strontium molybdenum oxide (Sr2MoO4) [Fmmm] | DFT-r2SCAN | lattice parameter a 5.513 Å | lattice parameter b 5.517 Å | lattice parameter c 12.96 Å | ρ_calc 5.650 g/cc | mean distance to the closest neighbouring atom 2.135 Å | mean separation ⟨d⟩ between molybdenum and its 6 closest neighbors 2.004 Å
Heusler ScAu2Al, (110) face, 11.5 Å thin film | DFT-r2SCAN | D(E) averaged from about 0.2 eV below to about 0.2 eV above EF 0.472 states/eV per atom
Fe, (0001) film, about 8 Å thick, with Ag for the outermost Fe | AM05 | calculated band gap 0.0 eV
ZrUS2Se2 [Pmn21] | rev-vdW-DF2 (remark: doubtful: it includes the strain energy of another functional's geometry) | E_form -1.4 eV per atom
intermetallic BaAuSn3 [I4mm] | r2SCAN+SOC | D(E) averaged from about 0.2 eV below to about 0.2 eV above EF 0.235 states/eV per atom
zirconium nickel silicide (ZrNiSi) [P4/nmm], (001) face, 12.7 Å thin film | TM | vacuum work function 3.0 eV
intermetallic ScMnPd6 [P4/mmm], Cu_{Mn}, 1 of 4 replaced | DFT-r2SCAN | D(E) averaged from about 0.4 eV below to about 0.4 eV above EF 0.779 states/eV per atom | spin polarisation in the vicinity of the Fermi level -6.38 % | net spin magnetization integrated over the cell 14.28 μ_B | highest spin moment of any atom 4.188 μ_B
NbMoS4 [Cm], sheet, 2 layers | r2SCAN+rVV10 | vacuum work function 6.2 eV
B2 MnPd, Ag_{Mn}, 25% Ag doping | DFT-r2SCAN (remark: not the ground state) | D(E) averaged from about 0.4 eV below to about 0.4 eV above EF 0.339 states/eV per atom | spin polarisation in the vicinity of the Fermi level -25.18 % | net spin magnetization integrated over the cell 14.21 μ_B | highest spin moment of any atom 4.346 μ_B
intermetallic CoNiCu2 [R-3m], (11-20) face, 4.9 Å thin film | DFT-HSE06 (remark: doubtful: it includes the strain energy of another functional's geometry) | E_surf 1.7 J/m^2
Cu2GeSe3 (copper germanium selenide) [P31m], V_{Ge}[0], 36-atom host supercell, chemical potentials taken from the elemental phases | DFT-PBEsol | formation enthalpy 0.2 eV
indium aluminum antimonide (In2AlSb3) [Pmmn], (001) face, 10.5 Å thin film | WC (remark: doubtful: it includes the strain energy of another functional's geometry) | E_surf 0.4 J/m^2
intermetallic Nb2Pt9Al [P4/mmm], V_{Pt}[0] (site 3 of 4), 24-atom host supercell, chemical potentials taken from the elemental phases | DFT-HSE06 (remark: doubtful: it includes the strain energy of another functional's geometry) | formation enthalpy 2.3 eV
FeCo5Ge3 [P63/mcm], neutral Ge-on-Co antisite (14-fold site), 36-atom cell | DFT-PBEsol (remark: doubtful) | net spin magnetization integrated over the cell 13.95 μ_B
intermetallic WIr2Rh [Amm2] | DFT-r2SCAN | D(E) averaged from about 0.4 eV below to about 0.4 eV above EF 0.595 states/eV per atom
Si2C (disilicon carbide) [P2/m], C_{i}[0], 24-atom supercell | GFN1-xTB (tight binding) (remark: doubtful: it relaxed to a cell whose proportions differ from the given one's by over 8%) | D(E) averaged from about 0.4 eV below to about 0.4 eV above EF 0.113 states/eV per atom